Computed values

a-InGaZnO4 obtained at a quenching rate of 3 K ps⁻¹, O atom (bonded to 1 In, 1 Ga and 1 Zn; 2.96 Å from the defect) at an O vacancy holding two H (charge +2; as one H on metal and a hydroxyl; the missing O was bonded to 1 In, 1 Ga and 1 Zn; nearest metals In at 2.0 Å, Ga at 2.0 Å, Zn at 2.5 Å, Zn at 2.9 Å and Ga at 2.9 Å) by HSE06 on r2SCAN geometries (remark: such values missed their lab check; a learned potential made the glass) → ¹⁷O QCC (C_Q) 5.73 MHz
amorphous InGaZnO_x (In/Ga/Zn molar ratio 1/3/2), O atom (bonded to 1 In, 2 Ga and 1 Zn; 2.23 Å from the defect) at an O vacancy holding one H (charge -1; as H on metal; the missing O was bonded to 3 Ga and 1 Zn; nearest metals Ga at 2.0 Å, Ga at 2.2 Å, Ga at 2.4 Å, Zn at 2.4 Å and Ga at 3.0 Å) by HSE06 on r2SCAN geometries (remark: such values missed their lab check; a learned potential made the glass; it may ionize in a larger cell; metals trap two of the electrons, and in HSE06 such forms are almost never as stable as charge +1; includes a lasting rearrangement of the glass) → ¹⁷O QCC (C_Q) -2.99 MHz
amorphous InGaZnO_x (In/Ga/Zn molar ratio 3/1/1), O atom (bonded to 2 In and 2 Ga; 3.98 Å from the defect) at interstitial H (charge -1; as a hydroxyl; nearest metals In at 2.7 Å, In at 2.7 Å, In at 2.9 Å, In at 3.0 Å and Ga at 3.0 Å) by LAK on r2SCAN geometries (remark: such values missed their lab check; a learned potential made the glass; metals trap two of the electrons, and in HSE06 such forms are almost never as stable as charge +1) → ¹⁷O QCC (C_Q) 2.77 MHz
non-crystalline Ga2O3, O atom (neighbours Ga at 1.84 Å (which has 5 O), Ga at 1.85 Å (3 O), Ga at 1.90 Å (5 O); 2.99 Å from the defect) at interstitial H (charge -1; as H on metal; nearest metals Ga at 1.5 Å, Ga at 2.7 Å, Ga at 2.9 Å, Ga at 3.1 Å and Ga at 3.4 Å) by HSE06 on r2SCAN geometries (remark: such values missed their lab check; a learned potential made the glass; usually not the lowest form at this charge) → ¹⁷O QCC (C_Q) 4.71 MHz, EFG tensor asymmetry 0.44
amorphous InGaZnO_x (In/Ga/Zn molar ratio 1/1/4), O atom (bonded to 2 In and 1 Zn; 3.18 Å from the defect) at an O vacancy holding one H (charge +1; as H on metal; the missing O was bonded to 4 Zn; nearest metals Zn at 1.9 Å, Zn at 2.1 Å, Zn at 2.4 Å, Zn at 2.8 Å and Zn at 2.9 Å) by LAK on r2SCAN geometries (remark: such values missed their lab check; a learned potential made the glass) → ¹⁷O QCC (C_Q) 4.76 MHz
amorphous InGaZnO_x (In/Ga/Zn molar ratio 2/2/1), O atom (bonded to 2 In and 1 Ga; 3.98 Å from the defect) at interstitial H (charge -1; as a hydroxyl; nearest metals Ga at 2.5 Å, In at 2.7 Å, Ga at 3.2 Å, In at 3.2 Å and Ga at 3.5 Å) by LAK on r2SCAN geometries (remark: such values missed their lab check; a learned potential made the glass; it may ionize in a larger cell; metals trap two of the electrons, and in HSE06 such forms are almost never as stable as charge +1; includes a lasting rearrangement of the glass) → ¹⁷O QCC (C_Q) 4.84 MHz
amorphous oxide of In and Ga in the atomic ratio 1:1, O atom (bonded to 2 In and 1 Ga; 2.67 Å from the defect) at interstitial H (charge +1; as a hydroxyl; nearest metals Ga at 2.4 Å, In at 2.6 Å, In at 2.6 Å, In at 2.9 Å and In at 3.2 Å) by LAK on r2SCAN geometries (remark: such values missed their lab check; a learned potential made the glass) → ¹⁷O QCC (C_Q) 5.94 MHz
amorphous oxide of In and Ga in the atomic ratio 1:2, O atom (bonded to 1 In and 2 Ga; 3.83 Å from the defect) at interstitial H (charge -1; as a hydroxyl; nearest metals Ga at 2.5 Å, In at 2.6 Å, Ga at 2.6 Å, In at 2.8 Å and Ga at 2.9 Å) by r2SCAN meta-GGA (remark: such values missed their lab check; a learned potential made the glass; metals trap two of the electrons, and in HSE06 such forms are almost never as stable as charge +1; includes a lasting rearrangement of the glass) → ¹⁷O QCC (C_Q) 5.71 MHz, EFG tensor asymmetry 0.43
amorphous InGaZnO_x (In/Ga/Zn molar ratio 5/1/6), O atom (neighbours Ga at 1.92 Å (which has 5 O), In at 2.25 Å (5 O), In at 2.27 Å (5 O), In at 2.43 Å (6 O), In at 2.51 Å (6 O); 2.55 Å from the defect) at interstitial H (charge -1; as H on metal; nearest metals In at 2.1 Å, In at 2.2 Å, In at 2.2 Å, In at 2.9 Å and Zn at 2.9 Å) by HSE06 on r2SCAN geometries (remark: such values missed their lab check; a learned potential made the glass; usually not the lowest form at this charge; the sign means little, as η is near 1) → ¹⁷O QCC (C_Q) 1.97 MHz, EFG tensor asymmetry 0.98
amorphous In-Ga-Zn oxide (In:Ga:Zn = 4:2:3), O atom (bonded to 2 In, 1 Ga and 1 Zn at 1.83 to 2.33 Å), defect-free, quenched sample 3 by r2SCAN with semicore states (remark: such values missed their lab check; a learned potential made the glass) → ¹⁷O QCC (C_Q) -3.78 MHz